DFT results

Q: What does HSE06 hybrid DFT give for rhombohedral B1 H7 Mg2 in R-3m, rhombohedral?
A: The calculated least direct gap is 5.42 eV.